First-principles data

InAlP₂ (P-4m2) with 1.56% of the P sites occupied by C (3.4×10²⁰ cm⁻³) (ordered alloy, periodic array of neutral dopants, at the undoped r2SCAN lattice, no spin-orbit coupling) was studied in r2SCAN (remark: not checked against measurements), where its Fermi level below the valence band edge (undoped host with as many holes in rigid bands) equals 0.151 eV and its density of states at the Fermi level (undoped host with as many holes in rigid bands) equals 4.2e+21 per eV per cm³.
Ca-doped InP (F-43m, 6.25% of In sites substituted, 1.2×10²¹ cm⁻³) (periodic array of neutral dopants, at the undoped r2SCAN+rVV10 lattice, no spin-orbit coupling) was studied in TASK on r2SCAN geometries (remark: not checked against measurements), where its Fermi level below the valence band edge (undoped host with as many holes in jellium) equals 0.283 eV.
Within LAK on r2SCAN geometries, BAs (F-43m) with Ge on 3.12% of the As sites (1.1×10²¹ cm⁻³) (periodic array of neutral dopants, at the undoped r2SCAN lattice, no spin-orbit coupling) (remark: not checked against measurements) is found to have a Fermi level below the valence band edge of 0.371 eV and a Fermi level below the conduction band edge of 2.018 eV.
In-site-doped InP (F-43m) with 6.1×10²⁰ Ca atoms per cm³ (3.12% of that sublattice) (periodic array of neutral dopants, at the undoped r2SCAN+rVV10 lattice, no spin-orbit coupling) was studied in LAK on r2SCAN geometries (remark: not checked against measurements), where its Fermi level below the valence band edge equals 0.136 eV and its Fermi level below the conduction band edge equals 1.783 eV.